At the DD-RSH-CAM level, Bi on N's site in Sr3BiN (space group Pm-3m) shows a (0/+1) CTL above the VBM of 0.09 eV and a (0/+1) CTL below the CBM of 0.87 eV.
According to r²SCAN with HSE06 band edges, the Bi_i defect in Mg3BiN (space group Pm-3m) (remark: further charges may be stable) has a (+1/+3) CTL above the VBM of 0.14 eV, a (+1/+3) CTL below the CBM of 1.12 eV, a (0/+1) CTL above the VBM of 0.38 eV, a (0/+1) CTL below the CBM of 0.88 eV, a (-1/0) CTL above the VBM of 0.58 eV and a (-1/0) CTL below the CBM of 0.68 eV.
At the r²SCAN with HSE06 band edges level, the La_Ba defect in Ba4TiN4 (space group P-1) (2i position, fractional coordinates 0.21, 0.01, 0.06) (remark: further charges may be stable) shows a (0/+1) CTL above the VBM of 1.66 eV.
According to hybrid DFT (HSE06), the Co_i defect in amorphous lanthanum-oxygen (40 at.% La and 60 at.% O) (averaged over sites) (remark: this method failed its lab check; a learned potential made the glass) has a (+3/+4) CTL above the VBM of 0.50 eV and a (+3/+4) CTL below the CBM of 4.27 eV.
At the r²SCAN with HSE06 band edges level, the Ni_Ba defect in NiAs-type BaO shows a (+1/+2) CTL above the VBM of 0.56 eV.
At the hybrid DFT (HSE06) level, the F_O defect in In3PO4 (space group P63) (6c (0.13, 0.55, 0.62)) shows a (-1/+1) CTL above the VBM of 0.73 eV and a (-1/+1) CTL below the CBM of 0.46 eV.
At the r²SCAN with HSE06 band edges level, the Mg_Tb defect in Tb2Ti2O5S2 (space group I4/mmm) (remark: further charges may be stable; 4f levels left out) shows a (-1/0) CTL above the VBM of 0.18 eV.
At the r²SCAN with HSE06 band edges level, interstitial N in Ga3AlN4 (space group Pm) (remark: further charges may be stable) shows a (+2/+3) CTL above the VBM of 0.22 eV and a (+1/+2) CTL above the VBM of 0.27 eV.
At the r²SCAN with HSE06 band edges level, the N_Si defect in Ti2Pt2SnSi (space group Pm) (at (0.25, 0, 0.24), Wyckoff 1a) shows a (-3/-2) CTL above the VBM of 0.95 eV and a (-3/-2) CTL below the CBM of 0.48 eV.
According to hybrid DFT (HSE06), Sb on In's site in zinc-blende InSb (space group F-43m) (remark: further charges may be stable) has a (+1/+2) CTL above the VBM of 0.27 eV and a (+1/+2) CTL below the CBM of 0.09 eV.
At the r²SCAN+rVV10 with HSE06 band edges level, the Si_Cl defect in Tb2SiCl2 (space group P-3m1) (remark: further charges may be stable; 4f levels left out) shows a (+2/+3) CTL above the VBM of 0.11 eV, a (+2/+3) CTL below the CBM of 0.08 eV, a (+1/+2) CTL above the VBM of 0.15 eV, a (+1/+2) CTL below the CBM of 0.03 eV, a (0/+1) CTL above the VBM of 0.18 eV and a (0/+1) CTL below the CBM of 0.01 eV.
According to hybrid DFT (HSE06), the P_C defect in zinc-blende SiC (remark: further charges may be stable) has a (0/+1) CTL above the VBM of 2.19 eV. As measured, SiC (6H, P63mc) has a defect level below the conduction band of 85 meV (for P, donor, one of two levels).
At the hybrid DFT (HSE06) level, the Co_Sn defect in Cd2SnSiAs4 (space group I-4) shows a (-2/-1) CTL above the VBM of 0.53 eV and a (-2/-1) CTL below the CBM of 0.38 eV.
At the hybrid DFT (HSE06) level, the Al_i defect in chalcopyrite InAlAs2 (space group I-42d) shows a (+1/+2) CTL above the VBM of 0.93 eV, a (+1/+2) CTL below the CBM of 0.71 eV and a (0/+1) CTL below the CBM of 0.10 eV.
According to hybrid DFT (HSE06), Sc vacancy in ScNbO4 (space group Pnc2) has a (+2/+3) CTL above the VBM of 0.43 eV and a (+2/+3) CTL below the CBM of 4.49 eV.
According to r²SCAN with HSE06 band edges, Hf on Sc's site in KSc2F7 (space group Cmmm) (remark: further charges may be stable) has a (0/+1) CTL above the VBM of 6.82 eV and a (0/+1) CTL below the CBM of 1.52 eV.
According to hybrid DFT (HSE06), the Ag_i defect in amorphous tantalum-oxygen (28.6 at.% Ta and 71.4 at.% O) (averaged over sites) (remark: this method failed its lab check; a learned potential made the glass; the carrier often lies away from the defect) has a (0/+1) CTL above the VBM of 4.52 eV, a (0/+1) CTL below the CBM of 0.36 eV, a (-1/0) CTL above the VBM of 4.35 eV, a (-1/0) CTL below the CBM of 0.54 eV, a (-1/+1) CTL above the VBM of 4.42 eV and a (-1/+1) CTL below the CBM of 0.46 eV.
According to r²SCAN with HSE06 band edges, H vacancy in Hg2P2O7·2H2O (space group P-1) (site 2i at 0.42 0.96 0.25) has a (-1/0) CTL above the VBM of 1.75 eV and a (-1/0) CTL below the CBM of 2.02 eV.
According to r²SCAN with HSE06 band edges, the Nb_Si defect in α-Si3N4 (6c (0.08, 0.51, 0)) has a (0/+1) CTL above the VBM of 3.07 eV, a (0/+1) CTL below the CBM of 3.06 eV, a (-1/0) CTL above the VBM of 4.07 eV, a (-1/0) CTL below the CBM of 2.07 eV, a (-3/-1) CTL above the VBM of 5.56 eV and a (-3/-1) CTL below the CBM of 0.57 eV.
At the r²SCAN with HSE06 band edges level, the Al_i defect in CuPt-ordered GaAlAs2 shows a (+1/+3) CTL above the VBM of 0.31 eV and a (+1/+3) CTL below the CBM of 1.41 eV.
At the r²SCAN with HSE06 band edges level, vanadium on the Mg site in MgTi2O2(PO4)2 (space group P21/c) (remark: further charges may be stable) shows a (+2/+3) CTL above the VBM of 1.12 eV, a (+2/+3) CTL below the CBM of 3.94 eV, a (+1/+2) CTL above the VBM of 2.36 eV, a (+1/+2) CTL below the CBM of 2.70 eV, a (0/+1) CTL above the VBM of 3.60 eV and a (0/+1) CTL below the CBM of 1.47 eV.
At the r²SCAN with HSE06 band edges level, O vacancy in Sc3Ga5O12 (space group Ia-3d) (remark: further charges may be stable) shows a (0/+2) CTL above the VBM of 3.23 eV and a (0/+2) CTL below the CBM of 2.21 eV.
At the r²SCAN+rVV10 with HSE06 band edges level, the Be_i defect in MgBe2Te3 (space group Cc) shows a (+1/+2) CTL above the VBM of 1.40 eV, a (+1/+2) CTL below the CBM of 1.36 eV, a (0/+1) CTL above the VBM of 1.77 eV, a (0/+1) CTL below the CBM of 0.98 eV, a (-1/0) CTL above the VBM of 2.40 eV and a (-1/0) CTL below the CBM of 0.36 eV.
At the r²SCAN with HSE06 band edges level, the O_i defect in (H3O)LiSO4 (space group Pna21) shows a (+1/+2) CTL above the VBM of 0.30 eV.
According to PBE0, Nb on Hf's site next to interstitial O in monoclinic HfO2 (space group P21/c) (remark: the host may rearrange around Nb_Hf–O_i(-3)) has a (-3/-2) CTL above the VBM of 5.18 eV.
According to hybrid DFT (HSE06), the Mo_In defect in amorphous indium-gallium-zinc-oxygen (14.3 at.% In, 14.3 at.% Ga, 14.3 at.% Zn and 57.1 at.% O) (averaged over sites) (remark: this method failed its lab check; a learned potential made the glass) has a (+2/+3) CTL above the VBM of 1.88 eV and a (+2/+3) CTL below the CBM of 0.81 eV.
At the DD-RSH-CAM level, the V_Bi defect in Ba4Bi2O (space group I4mm) (at (0, 0, 0.53), Wyckoff 2a) shows a (+1/+2) CTL above the VBM of 0.64 eV, a (+1/+2) CTL below the CBM of 0.47 eV, a (0/+1) CTL above the VBM of 1.12 eV and a (0/+1) CTL below the CBM of 0.00 eV.
According to hybrid DFT (HSE06), the As_i defect in CuAu-ordered Ga2AsP has a (0/+1) CTL above the VBM of 0.87 eV and a (0/+1) CTL below the CBM of 1.02 eV.
According to DD-RSH-CAM, the W_i defect in zinc-blende GeSi (space group F-43m) has a (0/+1) CTL above the VBM of 0.35 eV and a (0/+1) CTL below the CBM of 0.65 eV.
At the r²SCAN with HSE06 band edges level, the Ga_i defect in Ga3AlP4 (space group I-42m) shows a (+1/+3) CTL above the VBM of 0.69 eV and a (+1/+3) CTL below the CBM of 1.60 eV.
At the r²SCAN with HSE06 band edges level, the C_O defect in BaSb2O6 (space group P-31m) shows a (+2/+4) CTL above the VBM of 1.07 eV and a (+2/+4) CTL below the CBM of 3.76 eV.
At the hybrid DFT (HSE06) level, the Au_i defect in amorphous lanthanum-aluminum-oxygen (20 at.% La, 20 at.% Al and 60 at.% O) (averaged over sites) (remark: this method failed its lab check; a learned potential made the glass; the carrier often lies away from the defect) shows a (+2/+3) CTL above the VBM of 1.30 eV, a (+2/+3) CTL below the CBM of 3.97 eV, a (+1/+3) CTL above the VBM of 1.04 eV and a (+1/+3) CTL below the CBM of 4.22 eV.